Calculated properties

Within revPBE+D3(BJ), the (100) surface of LaSH in P4/nmm (4.1 Å film) (remark: doubtful: it includes the strain energy of another functional's geometry) is found to have a surface energy per unit area of 1.15 J m-2.
Hf5C2N3 (100) in R-3m (11.2 Å thick film) was studied in GGA-PBE, where its surface energy per unit area equals 3.30 J m-2.
The (110) surface of AlN in F-43m (10.8 Å film) was studied in MS2 (remark: doubtful: it includes the strain energy of another functional's geometry), where its surface energy per unit area equals 2.51 J m-2.
The (010) surface of Sb4SeTe5 in Cm (8.5 Å film) was studied in PBE+D3(BJ) (remark: doubtful: it includes the strain energy of another functional's geometry), where its surface energy per unit area equals 0.66 J m-2.